With a photodiode's simulation (drift-diffusion, with HSE06's gap and AMSET on r2SCAN's bands), we obtain for Cs2CdSnSe4 (space group No. 121) a saturation current density of 3207.5 A/cm².
With a photodiode's simulation (drift-diffusion, with HSE06's gap and carriers and r2SCAN's spectrum), we obtain for Tl2CeCu2Se4 (space group No. 12) (remark: for evenly absorbed light, since the calculation absorbs none) a saturation current density of 0.6 A/cm².
Calculations on CaCl2-type PtO2 with a photodiode's simulation (drift-diffusion, with HSE06's gap and AMSET on r2SCAN's bands) yield a saturation current density of 318.9 A/cm² and a quantum efficiency at 248 nm of 100 %.
With a photodiode's simulation (drift-diffusion, with HSE06's gap and AMSET on r2SCAN's bands), we obtain for skutterudite Sn3Ir2Te3 (space group R-3) a saturation current density of 14504.5 A/cm².
With a photodiode's simulation (drift-diffusion, with HSE06's gap and carriers and r2SCAN+rVV10's spectrum), we obtain for InSbSe (space group No. 6) (remark: for evenly absorbed light, since the calculation absorbs none) a saturation current density of 444.8 A/cm².
Calculations on K2CdGeS4 (space group No. 121) with a photodiode's simulation (drift-diffusion, with HSE06's gap and AMSET on r2SCAN's bands) (remark: for evenly absorbed light, since the calculation absorbs none) yield a saturation current density of 2140.0 A/cm².
Calculations on Sr2Cu2ZrSe5 (space group No. 12) with a photodiode's simulation (drift-diffusion, with HSE06's gap and AMSET on r2SCAN's bands) yield a saturation current density of 1333.1 A/cm² and a quantum efficiency at 470 nm of 100 %.